{"compound": "Cu2HgSiTe2Se2", "space_group": "C2", "method": "HSE06 with spin-orbit coupling where it matters, averaged at 300 K, over all directions", "direction-averaged hole mass from HSE06 [mₑ]": 0.33}
{"compound": "RbCuO2", "space_group": "No. 63", "method": "DFT (r2SCAN)", "B0 [GPa]": 38}
{"compound": "Sc4CuS2", "space_group": "R-3m", "method": "DFT (r2SCAN)", "remark": "the magnetic order is undecided", "magnetic moment [μB/atom]": 0.04}
{"compound": "Heusler Rh2CuSn", "method": "DFT (r2SCAN)", "B0 [GPa]": 200}
{"compound": "Zn2SiO5", "space_group": "No. 44", "method": "hybrid DFT (HSE06)", "calculated band gap [eV]": 4.46}
{"compound": "hcp Hf", "space_group": "P63/mmc", "method": "DFT (r2SCAN)", "calculated density [g cm⁻³]": 13.26, "signed distance to the hull of all other phases (positive above) [meV atom⁻¹]": 0, "E_coh [eV/atom]": 6.36, "DOS(EF) [per eV per atom]": 0.62, "lab value": "density = 13.3 g/cm³ (hcp, 298 K), cohesive energy = 619.4 kJ/mol"}
{"compound": "LaCu5Sn", "space_group": "No. 194", "system": "(10-10)-oriented surface", "method": "DFT (r2SCAN)", "remark": "on (10−10), nearest to Cu", "ΔE‡_diss from H2(g) (r²SCAN) [eV]": 0.094, "dissociation barrier of adsorbed H2 (r2SCAN) [eV]": 0.21, "r2SCAN saddle-point energy for H2 dissociation [eV]": 0.09}
{"compound": "SnO", "space_group": "Cmce", "method": "optB86b-vdW", "formation enthalpy [eV/atom]": -1.29, "lab value": "SnO (P4/nmm): formation enthalpy = -280.7 kJ/mol (298 K)"}